We ran rev-vdW-DF2 on P in place of one Si atom 5.4 Å below the Si-terminated C49-TiSi2(021) surface (axes a < c < b) (remark: the real surface would probably be partly covered by its own adatoms) and found that its height of P above the clean surface's top atoms is -5.39 Å, its displacement of P from the lattice site is 0.12 Å, its distance from P to the nearest Si is 2.37 Å, its distance from P to the nearest Ti is 2.55 Å, its Bader charge of P is -1.32 e and its largest displacement of a host atom is 0.13 Å. When phosphorus replacing one silicon atom 4.5 Å beneath the tetragonal MoSi<sub>2</sub>(110) surface terminated by molybdenum and silicon is calculated with rev-vdW-DF2, the height of P above the clean surface's top atoms is -4.55 Å, the displacement of P from the lattice site is 0.04 Å, the distance from P to the nearest Mo is 2.53 Å, the distance from P to the nearest Si is 2.62 Å, the Bader charge of P is -0.67 e and the largest displacement of a host atom is 0.06 Å.